Computed values

α-cristobalite SiO$_{2}$(101) slab bearing 4.9 single silanols (≡Si-OH) per square nanometer of surface, band of the bend of OH bonded to Si (mixed with the Si-O stretch of OH bonded to Si; the 4th highest in wavenumber of 4 such; one mode per cell) at the reacting site after the step O-Ru(C5H5)* + HCOOH → O-Ru(O2CH)* + CpH (earlier: RuCp2 binds at O-H and loses Cp as CpH), cell area 1.6 nm² by r²SCAN+rVV10 (remark: such values missed their lab check in r2SCAN+rVV10; the product may have lower forms) -> harmonic frequency ω 873 1/cm